Simulation summary

Q: What does r²SCAN give for an O atom (bonded to 1 In and 2 Zn; to 1 In, 1 Ga and 2 Zn without the defect; 3.88 Å from the defect) at an O vacancy (charge 0; the missing O was bonded to 1 In, 1 Ga and 1 Zn; nearest metals In at 1.8 Å, Zn at 1.9 Å, Ga at 2.3 Å, In at 2.9 Å and In at 3.5 Å) in InGaZnO4 in the amorphous phase (remark: not checked against measurements; a learned potential made the glass; with the core hole its sign may differ)?
A: The initial-state O 1s binding-energy shift (relative to its element's mean in the defect-free film) is -0.15 eV and the initial-state O 1s binding-energy shift (relative to the same atom without the defect) is -0.07 eV.